Simulation summary

According to binary-encounter-Bethe (BEB) theory on G0W0 levels//ωB97X-D3(BJ), gaseous ZnCl(hfac) (name: chloro(hexafluoroacetylacetonato)zinc) (remark: not checked against measurements) has a σ_ion (total, electron impact, 100 eV) of 22.9 Å², a σ_ion (total, electron impact, 200 eV) of 20.6 Å², a σ_ion (total, electron impact, 500 eV) of 13.6 Å² and a σ_ion (total, electron impact, 1000 eV) of 8.69 Å².